IrLa₃C₄ in C2/m, monoclinic; r²SCAN; average volume of lanthanum atoms by Bader partitioning: 22.0 Å^3; average volume of iridium atoms by Bader partitioning: 23.1 Å^3; average volume of carbon atoms by Bader partitioning: 13.9 Å^3
Ga₂NaCsCl₈ in R-3, rhombohedral; r²SCAN+rVV10; average volume of cesium atoms by Bader partitioning: 36.8 Å^3; average volume of sodium atoms by Bader partitioning: 9.3 Å^3; average volume of gallium atoms by Bader partitioning: 10.9 Å^3; average volume of chlorine atoms by Bader partitioning: 32.7 Å^3
Cr₂GaNa₃Se₆ in C2/m, monoclinic; r²SCAN; average volume of sodium atoms by Bader partitioning: 9.5 Å^3; average volume of gallium atoms by Bader partitioning: 12.0 Å^3; average volume of chromium atoms by Bader partitioning: 10.9 Å^3; average volume of selenium atoms by Bader partitioning: 31.6 Å^3
C₁₀H₁₂BrNO₃ in P2₁, monoclinic; r²SCAN+rVV10; average volume of carbon atoms by Bader partitioning: 8.5 Å^3; average volume of hydrogen atoms by Bader partitioning: 5.8 Å^3; average volume of oxygen atoms by Bader partitioning: 15.6 Å^3; average volume of nitrogen atoms by Bader partitioning: 14.7 Å^3; average volume of bromine atoms by Bader partitioning: 34.3 Å^3
Ga₃PdCa in Cmcm, orthorhombic; r²SCAN; average volume of calcium atoms by Bader partitioning: 14.2 Å^3; average volume of palladium atoms by Bader partitioning: 23.2 Å^3; average volume of gallium atoms by Bader partitioning: 19.2 Å^3
ZrNi4Al in F-43m; r²SCAN; average volume of zirconium atoms by Bader partitioning: 13.0 Å^3; average volume of nickel atoms by Bader partitioning: 13.2 Å^3; average volume of aluminum atoms by Bader partitioning: 10.5 Å^3
Mg2AgAu in P4/mmm; r²SCAN; average volume of magnesium atoms by Bader partitioning: 5.9 Å^3; average volume of silver atoms by Bader partitioning: 27.3 Å^3; average volume of gold atoms by Bader partitioning: 31.6 Å^3
Ni₅Ba₆O₁₅ in R32, rhombohedral; r²SCAN+U; average volume of barium atoms by Bader partitioning: 22.6 Å^3; average volume of nickel atoms by Bader partitioning: 7.6 Å^3; average volume of oxygen atoms by Bader partitioning: 12.6 Å^3
LiK₂IF₆ in P-1, triclinic; r²SCAN; average volume of potassium atoms by Bader partitioning: 19.4 Å^3; average volume of lithium atoms by Bader partitioning: 3.6 Å^3; average volume of iodine atoms by Bader partitioning: 25.9 Å^3; average volume of fluorine atoms by Bader partitioning: 17.2 Å^3
PdHgBaF₆ in C2, monoclinic; r²SCAN; average volume of barium atoms by Bader partitioning: 24.8 Å^3; average volume of mercury atoms by Bader partitioning: 19.5 Å^3; average volume of palladium atoms by Bader partitioning: 14.7 Å^3; average volume of fluorine atoms by Bader partitioning: 15.0 Å^3
BiMg₂₃La₆ in Fm-3m, cubic; r²SCAN; average volume of lanthanum atoms by Bader partitioning: 29.8 Å^3; average volume of magnesium atoms by Bader partitioning: 25.0 Å^3; average volume of bismuth atoms by Bader partitioning: 44.1 Å^3
Au₁₂CrMg₃ in P4/mmm, tetragonal; r²SCAN; average volume of magnesium atoms by Bader partitioning: 5.6 Å^3; average volume of chromium atoms by Bader partitioning: 11.5 Å^3; average volume of gold atoms by Bader partitioning: 20.6 Å^3
VW in Pm-3m; r²SCAN; average volume of vanadium atoms by Bader partitioning: 10.1 Å^3; average volume of tungsten atoms by Bader partitioning: 18.7 Å^3
Cu₂K₃RbP₂ in Pm, monoclinic; r²SCAN+rVV10; average volume of rubidium atoms by Bader partitioning: 27.3 Å^3; average volume of potassium atoms by Bader partitioning: 22.0 Å^3; average volume of copper atoms by Bader partitioning: 22.5 Å^3; average volume of phosphorus atoms by Bader partitioning: 35.6 Å^3
Pb₃Li₁₄Cs₂O₁₄ in Immm, orthorhombic; r²SCAN; average volume of cesium atoms by Bader partitioning: 30.8 Å^3; average volume of lithium atoms by Bader partitioning: 3.0 Å^3; average volume of lead atoms by Bader partitioning: 14.0 Å^3; average volume of oxygen atoms by Bader partitioning: 16.7 Å^3
RbLiMgB₄H₁₆ in Aea2, orthorhombic; r²SCAN; average volume of rubidium atoms by Bader partitioning: 27.7 Å^3; average volume of lithium atoms by Bader partitioning: 3.6 Å^3; average volume of magnesium atoms by Bader partitioning: 5.5 Å^3; average volume of boron atoms by Bader partitioning: 3.8 Å^3; average volume of hydrogen atoms by Bader partitioning: 11.2 Å^3
AlY₄SiO₈N in P2₁/c, monoclinic; r²SCAN; average volume of yttrium atoms by Bader partitioning: 12.8 Å^3; average volume of aluminum atoms by Bader partitioning: 3.6 Å^3; average volume of silicon atoms by Bader partitioning: 2.9 Å^3; average volume of oxygen atoms by Bader partitioning: 15.9 Å^3; average volume of nitrogen atoms by Bader partitioning: 17.3 Å^3
Ga₃NiSc in Pnma, orthorhombic; r²SCAN; average volume of scandium atoms by Bader partitioning: 12.2 Å^3; average volume of nickel atoms by Bader partitioning: 14.4 Å^3; average volume of gallium atoms by Bader partitioning: 17.6 Å^3
β-zirconium monosilicide; r²SCAN; average volume of zirconium atoms by Bader partitioning: 15.1 Å^3; average volume of silicon atoms by Bader partitioning: 20.1 Å^3
AlMn₂Si in Pmmm, orthorhombic; r²SCAN; average volume of manganese atoms by Bader partitioning: 12.9 Å^3; average volume of aluminum atoms by Bader partitioning: 9.3 Å^3; average volume of silicon atoms by Bader partitioning: 16.7 Å^3
Fe₃MnS₄ in P-43m, cubic; r²SCAN; average volume of manganese atoms by Bader partitioning: 11.0 Å^3; average volume of iron atoms by Bader partitioning: 12.9 Å^3; average volume of sulfur atoms by Bader partitioning: 27.3 Å^3
Cu₃Sc in Pm-3n, cubic; r²SCAN; average volume of scandium atoms by Bader partitioning: 10.1 Å^3; average volume of copper atoms by Bader partitioning: 15.1 Å^3
Zr6PdZn in Pm-3; r²SCAN; average volume of zirconium atoms by Bader partitioning: 19.0 Å^3; average volume of palladium atoms by Bader partitioning: 27.2 Å^3; average volume of zinc atoms by Bader partitioning: 23.4 Å^3
ZnPt₂Sc₃ in P-3m1, trigonal; r²SCAN; average volume of scandium atoms by Bader partitioning: 10.6 Å^3; average volume of platinum atoms by Bader partitioning: 28.0 Å^3; average volume of zinc atoms by Bader partitioning: 19.4 Å^3
Y2Ir2Al in Immm; r²SCAN; average volume of yttrium atoms by Bader partitioning: 15.1 Å^3; average volume of iridium atoms by Bader partitioning: 30.5 Å^3; average volume of aluminum atoms by Bader partitioning: 9.6 Å^3
Bi₃Rh₂ in R-3c, rhombohedral; r²SCAN; average volume of rhodium atoms by Bader partitioning: 19.8 Å^3; average volume of bismuth atoms by Bader partitioning: 27.0 Å^3
PtLa₃Se₂ in Immm, orthorhombic; r²SCAN+rVV10; average volume of lanthanum atoms by Bader partitioning: 22.8 Å^3; average volume of platinum atoms by Bader partitioning: 35.4 Å^3; average volume of selenium atoms by Bader partitioning: 33.2 Å^3
Y₄BSeS₂ in I-4m2, tetragonal; r²SCAN; average volume of yttrium atoms by Bader partitioning: 15.5 Å^3; average volume of boron atoms by Bader partitioning: 26.9 Å^3; average volume of selenium atoms by Bader partitioning: 29.3 Å^3; average volume of sulfur atoms by Bader partitioning: 27.5 Å^3
UAc₂NaSe₆ in R3, rhombohedral; r²SCAN+rVV10; average volume of sodium atoms by Bader partitioning: 9.0 Å^3; average volume of actinium atoms by Bader partitioning: 27.7 Å^3; average volume of uranium atoms by Bader partitioning: 19.4 Å^3; average volume of selenium atoms by Bader partitioning: 37.7 Å^3
ZnMgBaO₃ in Cmcm, orthorhombic; r²SCAN; average volume of barium atoms by Bader partitioning: 23.1 Å^3; average volume of magnesium atoms by Bader partitioning: 4.7 Å^3; average volume of zinc atoms by Bader partitioning: 9.2 Å^3; average volume of oxygen atoms by Bader partitioning: 14.4 Å^3
Sn₂Pt₂TaY in Pmn2₁, orthorhombic; r²SCAN; average volume of yttrium atoms by Bader partitioning: 15.2 Å^3; average volume of tantalum atoms by Bader partitioning: 16.0 Å^3; average volume of platinum atoms by Bader partitioning: 26.7 Å^3; average volume of tin atoms by Bader partitioning: 23.4 Å^3
KCoAlCl6 in C2; r²SCAN+U+rVV10; average volume of potassium atoms by Bader partitioning: 21.7 Å^3; average volume of cobalt atoms by Bader partitioning: 10.5 Å^3; average volume of aluminum atoms by Bader partitioning: 4.2 Å^3; average volume of chlorine atoms by Bader partitioning: 30.5 Å^3